First-principles data

Calculations on a (100) slab of CsTl2NbTe4 (I-42m) (d_slab = 20.5 Å) with optB88-vdW (remark: doubtful: it includes the strain energy of another functional's geometry) yield an E_surf of 0.28 J m-2.
With DFT-r2SCAN, we obtain for a neutral In vacancy (site 6 of 6) in In6P3As2Sb (P1) (36-atom cell, from the pure elements) a ΔEf of 3.04 eV.
Calculations on a (110) slab of ScTiPd2 (P4/mmm) (d_slab = 6.7 Å) with DFT-HSE06 yield a DOS within ~0.2 eV of EF of 0.510 states/eV per atom.
With DFT-PBEsol, we obtain for La2PbO5 (Pbam) an elastic Debye temperature θD of 371.6 K.
Calculations on a (10-10) film of Fe3Ga (about 13 Å thick) with BEEF-vdW yield an E_vac − EF of 4.78 eV.
With PET-MAD-S 1.6 (machine-learned potential), we obtain for the (001) surface of TiRh2 (Pnma) (15.6 Å film) an E_surf of 2.43 J m-2.
With r2SCAN+D3(BJ)-ATM, we obtain for nitrogen substituting for oxygen (site 2 of 2) in Sc2VAlO6 (R3) (dopant: N, 16.7%) a total spin moment per cell of 1 μB and a maximum spin magnetic moment on a single atom of 0.813 μB.
With WC, we obtain for a (100) slab of K2HOBr (P2_1/m) (d_slab = 19.0 Å) (remark: doubtful: it includes the strain energy of another functional's geometry) an E_surf of 0.18 J m-2.
With DFT-r2SCAN, we obtain for a neutral aluminum-on-titanium antisite (site 1 of 2) in Al4Ti3C6 (R-3m) (52 atoms per supercell) a DOS within ~0.4 eV of EF of 0.167 states/eV per atom.
Calculations on niobium substituting for tantalum (next to 10 Co and 2 Rh) in Ta3RhCo8 (P2/m) (site fraction 1/6) with r2SCAN+SOC yield a DOS within ~0.4 eV of EF of 0.806 states/eV per atom.
With DFT-r2SCAN, we obtain for a (10-10) slab of Pd6SiSb2 (P-62m) (d_slab = 12.1 Å) an average nearest-neighbor distance ⟨dNN⟩ of 2.530 Å, a separation of the film's two opposite outermost atomic planes of 10.20 Å and a minimum distance between any two atoms of 2.394 Å.
Calculations on a neutral tantalum-site vacancy in LaTa6Sn6 (P6/mmm) (26-atom supercell, referenced to the pure elements) with BLYP (remark: doubtful: it includes the strain energy of another functional's geometry) yield a ΔEf of 1.13 eV.
With DFT-r2SCAN, we obtain for a neutral O interstitial in KB2SbO6 (R-3) (40-atom cell, from the pure elements) a ΔEf of 1.88 eV.
Calculations on MnFe3Ni (I4mm) with DFT-PBEsol yield a calculated bandgap energy of 0.00 eV.
With DFT-r2SCAN, we obtain for the (110) surface of Sr2MgZn (P4/mmm) (5.5 Å film) an average nearest-neighbor distance ⟨dNN⟩ of 3.225 Å, a separation of the film's two opposite outermost atomic planes of 3.106 Å and a minimum distance between any two atoms of 3.184 Å.
With DFT-r2SCAN, we obtain for a (010) slab of In5PAs4 (Imm2) (d_slab = 10.7 Å) an ionization potential of 5.15 eV.
With vdW-DF3-opt2, we obtain for a neutral magnesium-on-yttrium antisite in Mg3Y3IrAgCu (P3) (27 atoms per supercell) a DOS within ~0.4 eV of EF of 0.706 states/eV per atom.
With DFT-HSE06, we obtain for a (101) slab of CaRhBi2 (P4/nmm) (d_slab = 8.2 Å) (remark: doubtful: it includes the strain energy of another functional's geometry) an E_surf of 0.42 J m-2.
Calculations on a (0001) slab of ScAl2Si2 (P-3m1) (d_slab = 12.3 Å) with DFT (LDA) yield an E_surf of 1.12 J m-2.
With HISS, we obtain for a (10-10) slab of Y6GaAs2 (P-62m) (d_slab = 6.8 Å) (remark: doubtful: it includes the strain energy of another functional's geometry) an E_surf of 0.71 J m-2.
Calculations on Sr2Bi2NiTe2O12 (R-3) with DFT-r2SCAN yield a harmonic average of the effective mass of holes over crystal directions of 4.234 m_0 and a maximum spin magnetic moment on a single atom of 1.688 μB.
Calculations on a (010) slab of double perovskite Sr2ScSbO6 (P2_1/c) (d_slab = 11.4 Å) with DFT-r2SCAN yield an EA of 3.47 eV.
Calculations on a (11-20) slab of BaPbF6 (R-3) (d_slab = 7.4 Å) with DFT-r2SCAN yield an EA of 5.67 eV.
With DFT-r2SCAN, we obtain for a (010) slab of Ca2Ni (Pnma) (d_slab = 5.9 Å) an E_surf of 0.69 J m-2.